{"compound": "monoclinic K₄NiO₄", "space_group": "C2/m, #12", "method": "HSE06 hybrid DFT", "volume per atom [Å³/atom]": 18.0}
{"compound": "L12 Ir₃V", "method": "WC", "density of states N(E) averaged over approximately EF ± 0.4 eV [states/eV per atom]": 0.673}